{"compound": "InGa3S4", "space_group": "R3m", "system": "at 8 GPa", "method": "MS0", "hole effective mass mh* harmonically averaged over directions [m_e]": 0.386}
{"compound": "ThNa2Sb2", "space_group": "P-3m1, #164", "system": "+2.25% shear strain between [1-100] and [11-20]", "method": "PBEsol", "remark": "doubtful", "hole effective mass mh* harmonically averaged over directions [m_e]": 0.384}
{"compound": "C3H20N4O10", "space_group": "Fmm2, #42", "method": "rVV10", "remark": "doubtful", "hole effective mass mh* harmonically averaged over directions [m_e]": 6.424}
{"compound": "Al3GaInP5", "space_group": "R3m, #160", "system": "+1.2% biaxial strain in the (0001) plane", "method": "LDA", "hole effective mass mh* harmonically averaged over directions [m_e]": 0.295}
{"compound": "Al2GeSe", "space_group": "I-42d, #122", "method": "MS1", "hole effective mass mh* harmonically averaged over directions [m_e]": 0.570}
{"compound": "ZrPb2O2Se2", "space_group": "I4/mmm, #139", "method": "r2SCAN", "hole effective mass mh* harmonically averaged over directions [m_e]": 0.281, "isotropic shear modulus μ (Hill approximation) [GPa]": 48.60, "aggregate Young's modulus Y (VRH) [GPa]": 122.6, "elastic stiffness c11 [GPa]": 206.3, "elastic stiffness c12 [GPa]": 89.56}
{"compound": "K3RbI4", "space_group": "Cmmm, #65", "method": "vdW-DF3-opt1", "hole effective mass mh* harmonically averaged over directions [m_e]": 0.951}
{"compound": "InGa7Se7S", "space_group": "P3m1", "system": "at 4.5 GPa", "method": "r²SCAN+D3(BJ)", "hole effective mass mh* harmonically averaged over directions [m_e]": 0.280}
{"compound": "SnBeLi2Se4", "space_group": "I-4, #82", "method": "r2SCAN", "hole effective mass mh* harmonically averaged over directions [m_e]": 0.540}
{"compound": "rubidium ferrate (Rb2FeO4)", "space_group": "Cmcm, #63", "method": "PBEsol", "hole effective mass mh* harmonically averaged over directions [m_e]": 2.268, "largest on-site spin moment [μB]": 1.253}
{"compound": "Xe", "space_group": "P63/mmc", "method": "GLLB-SC", "hole effective mass mh* harmonically averaged over directions [m_e]": 2.484}
{"compound": "C3H4I2O2", "space_group": "P21/c, #14", "system": "at 1.5 GPa", "method": "r²SCAN+D3(BJ)", "hole effective mass mh* harmonically averaged over directions [m_e]": 1.665}
{"compound": "rhombohedral AlBiO3", "space_group": "R3c, #161", "system": "-1.2% uniaxial strain along [11-20]", "method": "PBEsol", "remark": "doubtful", "hole effective mass mh* harmonically averaged over directions [m_e]": 1.550}
{"compound": "Cs3SO4H", "space_group": "P-43m", "system": "+2% uniaxial strain along [111], other dimensions held", "method": "PBEsol", "hole effective mass mh* harmonically averaged over directions [m_e]": 0.517, "energy difference ΔE with respect to the unstrained lattice [meV per atom]": 0.645, "uniaxial stress (+ tensile, − compressive) [GPa]": 0.674}
{"compound": "cubic double perovskite lead scandium niobate", "method": "MS0", "hole effective mass mh* harmonically averaged over directions [m_e]": 0.470}
{"compound": "Cd2Cu4SiGeS8", "space_group": "Amm2, #38", "method": "r2SCAN", "hole effective mass mh* harmonically averaged over directions [m_e]": 0.517}